According to hybrid DFT (HSE06), Co on Zr's site in monoclinic ZrO2 in P21/c (charge -1, spin 2, about C1 symmetry, nucleus: O with 3 Zr at 2.11 to 2.21 Å and 1 Co at 2.33 Å, 2.33 Å from the atom with the most spin) has an oxygen-17 hyperfine interaction tensor eigenvalue closest to zero of -4.89 MHz, a ¹⁷O HFC principal value A$_{ii}$ (second largest in magnitude) of -5.09 MHz, a ¹⁷O principal hyperfine coupling constant (largest in magnitude) of -11.9 MHz and a core-polarization contribution to the ¹⁷O isotropic hyperfine coupling constant of 1.41 MHz.
At the HSE06-D3(BJ)//r2SCAN+rVV10 level, the etch step (*Si)(*SiF)SiF2 + F2(g) → (*SiF)SiF3 + *SiF (F2 breaking the Si-Si back bond; once the site has reacted with 1 F2) on F-terminated Si(110) (one F per surface Si atom) (1.25 nm² surface cell) (remark: not checked against measurements) shows a ΔE (separated reactants → product) of -8.25 eV.
At the HSE06 on r2SCAN geometries level, an O atom (bonded to 3 In and 1 Zn; 3.37 Å from the defect) at an O vacancy (charge +2; the missing O was bonded to 3 In and 1 Zn; nearest metals In at 2.2 Å, In at 2.4 Å, Zn at 2.7 Å, In at 2.7 Å and Zn at 2.9 Å) in amorphous 3:1:1 indium-gallium-zinc oxide (remark: such values missed their lab check; a learned potential made the glass) shows a ¹⁷O quadrupolar coupling constant C_Q of 1.63 MHz.
At the LAK on r2SCAN geometries level, an In atom (bonded to 6 O; to 7 O without the defect; 2.41 Å from the defect) at an O vacancy (charge +2; the missing O was bonded to 4 In; nearest metals In at 2.1 Å, In at 2.2 Å, In at 2.4 Å, In at 2.7 Å and In at 3.2 Å) in amorphous InGaO_x (In/Ga = 2/1) (remark: such values missed their lab check, which had only other elements; a learned potential made the glass) shows a ¹¹⁵In NQCC (C_Q) of -173 MHz.
According to transition-state theory on r2SCAN+rVV10, Sn/Nb(110) (single adatom) (remark: this method missed its lab check on barriers) has a hopping rate per path in the easiest direction at 25 °C of 5.7e+07 s⁻¹, a hopping rate per path in the easiest direction at 100 °C of 4.4e+08 s⁻¹, a hopping rate per path in the easiest direction at 250 °C of 4.5e+09 s⁻¹ and a hopping rate per path in the easiest direction at 400 °C of 1.6e+10 s⁻¹.
At the HSE06 on r2SCAN geometries level, a Ga atom (bonded to 4 O; 2.70 Å from the defect) at interstitial H (charge +1; as a hydroxyl; nearest metals Ga at 2.4 Å, In at 2.6 Å, Ga at 2.7 Å, Ga at 2.9 Å and Ga at 3.0 Å) in amorphous InGaO_x (In/Ga = 1/5) (remark: such values missed their lab check; a learned potential made the glass) shows a nuclear quadrupole coupling constant C_Q of ⁷¹Ga of 15.0 MHz.
At the harmonic transition-state theory on optB88-vdW//rev-vdW-DF2 level, the reaction NiCp(NO)* → Ni(cyclo[CCHCHCHCH])(NO)* + H* on Ni-terminated δ-Ni2Si(100) (axes b < a < c) precovered with 2.9 N(CH3)2 per nm² (surface cell area 1.05 nm²) (remark: the same calculation in rev-vdW-DF2 missed its lab check on clean surfaces' barriers; the layer rearranges into a higher form than its reference, and a lower one may exist; an adsorbate's ring lies on the surface, and has nearly left its metal; the surface itself rearranges; may be too fast, as any rise to the separated fragments isn't counted) shows a decadic logarithm of the forward rate coefficient in s⁻¹ at 200 °C of 4.8, a decadic logarithm of the forward rate coefficient in s⁻¹ at 300 °C of 6.5 and a decadic logarithm of the forward rate coefficient in s⁻¹ at 400 °C of 7.7.
According to ωB97M-V//ωB97X-D3(BJ), the protonolysis reaction B(CH$_3$)$_2$(OH)(g) + H$_2$O(g) → B(CH$_3$)(OH)$_2$(g) + CH$_4$(g) has an enthalpy of reaction at 298 K of -130.4 kJ/mol, a reaction free energy ΔG at 100 °C and 1 bar of -124.4 kJ/mol, a reaction free energy ΔG at 200 °C and 1 bar of -122.8 kJ/mol, a reaction free energy ΔG at 300 °C and 1 bar of -121.1 kJ/mol and a reaction free energy ΔG at 400 °C and 1 bar of -119.4 kJ/mol.
According to BEEF-vdW on rev-vdW-DF2 geometries, an ordered monolayer of the phosphonic acid C10H6F17O3P (R-PO(OH)2 → RPO3H* + H*, R = 1H,1H,2H,2H-perfluorodecyl, H* on a surface anion) on clean rutile TiO$_2$(110) slab (2.61 molecules per square nanometre, with 1 in the computational cell) (remark: not checked against measurements; sensitive to the slab's thickness) has a reaction energy per molecule relative to the uncoated surface and gas-phase molecules (negative = favorable) of -2.68 eV.
According to PBEsol on HSE06 geometries, Hf-site Y neighboring Hf-site Ti in HfO$_2$ in Pca2$_1$ (charge 0, spin 1/2, about C1 symmetry, nucleus: Ti with 7 O at 1.88 to 2.29 Å, part of the defect, 2.15 Å from the atom with the most spin) (remark: a lower, rearranged state exists; the electron may be partly the host's own) has an integrated spin magnetization in the atom's Voronoi volume of -0.023 electrons.
According to TASK, an In vacancy near the interface of Al2O3 on In-terminated InP(001) (0.2 Å into the InP from interface 1, the upper cation-terminated (001) face of InP against Al2O3, at a site bonded to 3 O + 2 P) (remark: one site in one model; includes a wider rearrangement of the stack; not converged with the cell's size; a charge may be bound only by the small cell; the same calculation in HSE06 missed its lab check) has an effective correlation energy U (negative for negative-U behavior), charge state -1 of -1.23 eV and an effective correlation energy U (negative for negative-U behavior), charge state -2 of 1.52 eV.
At the r2SCAN+rVV10 level, a C atom (in C9H21O3Ti; bonded to H, O and 2 C; one of 3 alike) of reacted Ti(OiPr)4 (split into C9H21O3Ti (on Mo and O) and C3H7O (on Mo)) on Mo(110), with half a layer of O in threefold hollows (2×1) (coverage 0.55 per nm²) (remark: other products may be lower) shows a C–H bond length of 1.10 angstrom, a C–O bond length of 1.45 angstrom, a bond length d(C-C) of 1.51 angstrom and a height h above the top non-H atom of the adsorbate-free slab of 2.0 angstrom.
According to PBE0-D3(BJ)//ωB97X-D3(BJ), the gas-phase dissociative ionization e⁻ + LaCl2(NHtBu) → LaCl(NHtBu)⁺ + Cl + 2 e⁻ (remark: not checked against measurements) has a thermochemical threshold at 0 K of 10.34 eV.
According to r2SCAN on HSE06 geometries, Ti on Ga's site next to a vacancy of Ga in β-Ga2O3 in C2/m (charge +1, spin 1/2, on the Ga site with 4 O at a mean 1.84 Å and the Ga site with 4 O at a mean 1.84 Å, about C2 symmetry, nucleus: O with 2 Ga at 1.98 to 1.99 Å, with the most spin, mean of 2 alike) (remark: the ground state is unsure; may be spin-contaminated) has a ¹⁷O quadrupolar coupling constant C$_Q$ of -14.4 MHz and an integrated spin magnetization in the atom's Voronoi volume of 0.912 electrons.
At the RPBE//rev-vdW-DF2 level, the reaction Co(CH2CHCH2)(CO)3(g) + 2 SiCl4(g) + 3 H2(g) → CoSi2(s) + 3/2 C2H2(g) + 3 CO(g) + 8 HCl(g) (remark: this method missed its lab check, putting depositions too far uphill) shows a reaction energy (electronic) of 9.58 eV, a Gibbs reaction energy at 200 °C, all gases at 1 bar each of 4.48 eV, a Gibbs reaction energy at 300 °C, all gases at 1 bar each of 3.51 eV and a Gibbs reaction energy at 400 °C, all gases at 1 bar each of 2.55 eV.
At the DD-r2SCAN + one-dimensional multiphonon theory with HSE06 coupling level, a H interstitial defect neighboring Hf-site Ta in HfZrO$_4$ in Pc (net magnetization 1 μB (q = -1), 0 μB (q = -2), metastable geometry for q = -2) (remark: a lower electronic state was found; such values missed their lab check badly, and real capture can be far faster) shows a σ$_n$(T = 300 K) for direct multiphonon capture of an electron at a defect of charge -1 of 4.2e-17 cm².